Calculated properties

Ca₂Ir₂In (Immm, no. 71), (101) surface plane, In-terminated, with Ca beneath by DFT-r2SCAN => E_vac − EF 3.75 eV
Nb₃SBr₇ (P3m1, no. 156), Se-for-Br substitution, 3d (0.83, 0.17, 0.73), growth limit minimizing the defect's ΔHf by r2SCAN+rVV10 with HSE06 band edges => E_form (EF at midgap) 0.50 eV
LN-type ZnSnO₃, (11-20) surface plane, O-terminated, with O and O beneath by DFT-r2SCAN => occupied surface-state energy referenced to the valence band top 0.57 eV, isotropic surface stress f (tensile positive) 1.0 N/m
BeNH (P4/nmm) by DFT-HSE06 => theoretical Eg (1L) 4.20 eV
InAl₃P₄ (P-43m, no. 215) by DFT-r2SCAN => volume per atom 21.7 A^3/atom
BₓIn₁₋ₓP (x = 0.923) (F-43m, no. 216), random alloy by DFT-HSE06 => theoretical band gap 1.79 eV
cryolite-type Na₃GaF₆, (10-1) surface plane, F-terminated, with F beneath, from the bulk band edges by DFT-HSE06 => conduction band minimum below the vacuum level 1.41 eV
C₁₀H₈CdCl₂N₂ (Pban, no. 50) by r2SCAN+rVV10 => energy above hull (E_hull) 189 meV/atom, E_coh 4.95 eV/atom, ρ_calc 2.15 g/cc
AlRhO₃ (P6₃/mmc, no. 194), (10-10) surface plane, AlO₂-terminated, with Rh₂O₂ beneath, from the bulk band edges by DFT-r2SCAN => E_vac − E_VBM 5.43 eV
Bi₃In₅S₁₂ (C2/m, no. 12), (10-1) surface plane, S-terminated, with S and In beneath by DFT-r2SCAN => surface formation energy 0.39 J/m²
MgTe (F-43m, no. 216), I-for-Te substitution by r2SCAN+rVV10 with HSE06 band edges => no-phonon line energy for hole trapping by the defect in charge state 0 3.11 eV, Franck–Condon shift for hole capture at charge 0 0.78 eV, average vibrational quantum for hole capture by a center of charge 0 19 meV, lower bound on the Huang–Rhys factor S for hole capture in charge state 0 40.2, classical barrier for nonradiative hole capture in charge state 0 1.75 eV, peak photon energy emitted if hole capture by the 0 charge state is radiative 2.33 eV
PbSb2O6-type CaSb₂O₆, N-for-O substitution by r2SCAN with HSE06 band edges (remark: further charges may be stable) => no-phonon line energy for hole trapping by the defect in charge state -1 3.10 eV, Franck–Condon shift for hole capture at charge -1 1.12 eV, average vibrational quantum for hole capture by a center of charge -1 59 meV, lower bound on the Huang–Rhys factor S for hole capture in charge state -1 19.1, classical barrier for nonradiative hole capture in charge state -1 0.87 eV, peak photon energy emitted if hole capture by the -1 charge state is radiative 1.97 eV
Cs₃NaMo₂O₈ (P-3m1, no. 164), (01-11) surface plane, terminated by half a layer of Cs, with O beneath, from the bulk band edges by DFT-HSE06 => conduction band minimum below the vacuum level 0.22 eV
ErZn12 (I4/mmm), (110) surface, ending in half a plane of Zn over 2 Zn and 2 Zn by DFT-r2SCAN => isotropic surface stress f (tensile positive) 2.0 N/m
Ca₅Ge₃O₁₁ (P-1, no. 2), Ca vacancy defect, Wyck. 2i, x/a = 0.0, y/b = 0.03, z/c = 0.24 by r2SCAN with HSE06 band edges => PL FWHM (300 K, electron capture, initial charge -1) 0.73 eV
monoclinic Ga₂O₃, C-for-O substitution complexed with a Hf-for-Ga substitution by DFT-r2SCAN => (+/−) defect level above the top of the valence band 2.33 eV